{"compound": "antiparallel bilayer of CdI2-type ZnBr2 on HfSe2 in AbC CbA stacking", "system": "atomic planes listed from the bottom, A/B/C for anions, layers strained to share one in-plane unit cell", "method": "HSE06-D3(BJ) on r²SCAN+rVV10 geometries", "remark": "not checked against measurements", "Δφ (electrostatic potential in vacuum, above minus below) [mV]": 68.6}
{"compound": "an O vacancy with 2 N in place of 2 O beside it near the interface of amorphous SiO2 on amorphous InGaZnO4", "system": "0.3 Å into the amorphous SiO2 from interface 1", "method": "HSE06", "remark": "one site in one model; involves a charge at which two N have bonded as N2 or its anion; the defect moves or rebonds away from this site; includes a wider rearrangement of the stack; an unsure charge correction; this method missed its lab check", "Fermi level above the amorphous InGaZnO₄ VBM at which charge states +6 and +4 have equal formation energy [eV]": 0.89, "Fermi level above the amorphous InGaZnO₄ VBM at which charge states +4 and 0 have equal formation energy [eV]": 2.10}
{"compound": "host Si-O bond close to the interface of an amorphous La₂O₃ film on amorphous SiO₂", "system": "2.7 Å into the amorphous SiO2 from interface 1, total charge 0, reaction: Si-O + NH3 → Si-NH2 + H-O", "method": "r2SCAN", "remark": "one path at one site in one model; not checked against measurements", "relative energy of the initial state (zero: separated neutral site and NH₃ gas molecule) [eV]": -0.50, "ETS relative to neutral site + NH₃(g) [eV]": 2.14, "energy change from the isolated neutral site and gaseous NH₃ to the final state [eV]": -0.45}
{"compound": "aqueous [WCl₅(H₂O)]⁻ ion", "system": "triplet state, octahedral geometry", "method": "ωB97M-V/SMD//B3LYP-D4 with no outer waters", "remark": "a species may have a lower form", "W partial atomic charge (IAO) [e]": 1.28, "mean IAO partial charge on the Cl ligands [e]": -0.49, "net IAO charge on the coordinated water molecule [e]": 0.19, "charge of the most positive hydrogen atom in the intrinsic atomic orbital basis [e]": 0.442, "net spin population (α − β) on W": 1.82}
{"compound": "hydroxylated (001) surface of monoclinic HfO₂ with 7.6 bridging OH groups per nm²", "system": "reacted AlCl3 (split into AlCl2 (on Hf and O) and Cl (on Hf)), surface concentration Γ = 0.95 nm⁻²", "method": "r²SCAN on r²SCAN+rVV10 geometries", "remark": "other products may be lower", "ΔE_vac relative to the adsorbate-free surface [eV]": 1.06}
{"compound": "hydrolysis of the Ge-H bond of GeH(SiH₃)₂-H (a cluster model of SiGe) by water assisted by H₃PO₄ in aqueous solution", "system": "with 3 extra water molecules treated explicitly, 1 mol L⁻¹ etchant, direct pathway involving no adduct", "method": "ωB97M-V/C-PCM//B3LYP-D4", "remark": "this method missed its lab check", "relative Gibbs energy of the pre-reactive complex (25 °C, separated reactants as zero) [kJ mol⁻¹]": 37.4, "Gibbs free energy of activation for Ge–O bond formation, Ge–H bond cleavage and H transfer at 25 °C relative to the separated reactants [kJ mol⁻¹]": 152.5, "ΔG of the product complex vs. separated reactants (25 °C) [kJ mol⁻¹]": 39.8}
{"compound": "amorphous In-Ga-Zn oxide (In:Ga:Zn = 10:1:1)", "system": "O atom (bonded to 3 In; 3.98 Å from the defect) at interstitial H (charge +1; as a hydroxyl; nearest metals In at 2.6 Å, Ga at 2.7 Å, In at 2.7 Å, In at 3.3 Å and In at 3.4 Å)", "method": "r2SCAN", "remark": "not checked against measurements; a learned potential made the glass; includes a lasting rearrangement of the glass; without the cell's charged background, about 0.2 eV higher per unit of positive charge; with the core hole its sign may differ", "initial-state O 1s core-level binding energy shift relative to the O average in the defect-free film [eV]": -0.37, "initial-state ΔBE(O 1s) vs. the same atom without the defect [eV]": 0.10}
{"compound": "monoclinic ZrO2", "space_group": "P21/c", "system": "La on Zr's site next to Sc on Zr's site, charge -1, spin 1/2, about C1 symmetry, nucleus: O with 1 Sc at 2.04 Å, 1 Zr at 2.09 Å, 1 O at 2.12 Å and 1 La at 2.37 Å, with the most spin", "method": "r²SCAN on HSE06 geometries", "remark": "this charge is never the stable one; in a test radical the isotropic part was over 25% off the all-electron value", "Fermi contact hyperfine coupling a_iso of ¹⁷O [MHz]": -81.7, "anisotropic part b of the ¹⁷O hyperfine interaction (A∥ = a_iso + 2b) [MHz]": -75.8}